1. hydrogenated amorphous Si network (H12Si108) in which 10% of the atoms are H, reaction Si-H + HCl → Si-Cl + H2 of one molecule with one Si-H bond, at one 1.5 Å bond picked for a low product, with the attacked Si bonded to 1 H and 3 Si, and the leaving H to 1 Si: r²SCAN+rVV10 (remark: barely checked against measurements; a learned potential made the glass; probably about 0.2 eV too low, to judge by coupled cluster on molecules) activation barrier (from the molecule's lowest state beside the bond) 0.87 eV
2. 4H-SiC(0001) with a monolayer of H (one on each outermost Si atom), etch step (*C)3Si• + PF5(g) → (*C)3SiF + PF4(g) (the dangling bond taking F from PF5), 0.98 nm² cell: rev-vdW-DF2//r²SCAN+rVV10 (remark: r2SCAN+rVV10 missed its lab check on barriers; on the hexagonally stacked one of this polytype's two terraces; semilocal DFT tends to lower or remove radicals' barriers) activation barrier (from the adsorbed state) 0.45 eV, transition-state energy (relative to the separated reactants) 0.25 eV, reverse barrier (from the adsorbed products) 1.61 eV, overall barrier (largest rise from any state to a later one, desorption included) 0.45 eV
3. Ge(100)-(2×1), with one OH and one H on each dimer, and every OH on the same side of the row, reaction O-H* + AlMe3 → O-AlMe2* + CH4 (first ligand exchange), 1.28 nm² cell: HSE06-D3(BJ)//r²SCAN+rVV10 (remark: r2SCAN+rVV10 missed its lab check on barriers) activation barrier (from the adsorbed state) 0.83 eV, transition-state energy (relative to the separated reactants) -0.67 eV, reverse barrier (from the adsorbed products) 1.99 eV
4. otherwise clean InP(110) surface, reaction CH3* + H* → CH4(g) (recombinative desorption) at two bonded surface atoms (In-CH3 and P-H), 1.47 nm² cell: RPBE//r²SCAN+rVV10 (remark: r2SCAN+rVV10 missed its lab check on barriers; a higher saddle may lie on the way) activation barrier 1.75 eV, reverse barrier (from the adsorbed products) 2.14 eV
5. hydroxylated α-quartz SiO2(0001) surface with a geminal silanol density of 9.7 OH/nm², etch step (*O)2Si(OH)2 + HCl(g) + H2O(g) → (*O)2SiCl(OH) + H2O(g) + H2O(g) (HCl replacing OH, with H2O as the proton's relay), 1.44 nm² cell: ωB97M-V//r²SCAN+rVV10 (remark: r2SCAN+rVV10 missed its lab check on barriers; a higher saddle may lie on the way; the saddle covers only a later part of the step) activation barrier (from the adsorbed state) 1.00 eV, transition-state energy (relative to the separated reactants) 0.31 eV, overall barrier (largest rise from any state to a later one, desorption included) 1.16 eV
6. adsorbate-free GaP(110), etch step *PH + HCl(g) → Cl (on 1 Ga) + *PH-H (HCl splitting its H-Cl bond; once the site has reacted with 1 HCl), 1.25 nm² cell: r²SCAN+rVV10 (remark: not checked against measurements) activation barrier (from the adsorbed state) 0.94 eV, transition-state energy (relative to the separated reactants) 0.08 eV, reverse barrier 0.64 eV
7. OH-terminated β-Ga2O3(010) with 5.8 terminal OH/nm² plus 5.8 bridging OH/nm², reaction O-In(NMe2)2* + H2O → O-In(NMe2)(OH)* + HNMe2 (co-reactant's ligand exchange; following O-H* + In(NMe2)3 → O-In(NMe2)2* + HNMe2; the grafted In is bonded to one O and two OH of the surface), 1.37 nm² cell: RPBE//r²SCAN+rVV10 (remark: r2SCAN+rVV10 missed its lab check on barriers; a barrierless path may exist; a higher saddle may lie on the way; the saddle covers only a later part of the step) activation barrier (from the start of the path) -0.04 eV, transition-state energy (relative to the separated reactants) -0.36 eV
8. β-Si3N4(0001) with 6.0 NH2 and 6.0 NH per nm², reaction N-H* + Ni(iPr-amd)2 → N-Ni(iPr-amd)* + HiPr-amd (first ligand exchange; iPr-amd = N,N'-diisopropylacetamidinato), 1.50 nm² cell: RPBE//r²SCAN+rVV10 (remark: r2SCAN+rVV10 missed its lab check on barriers; a higher saddle may lie on the way; a spin crossing wasn't calculated) activation barrier (from the adsorbed state) 2.18 eV, transition-state energy (relative to the separated reactants) 2.67 eV, reverse barrier (from the adsorbed products) 0.21 eV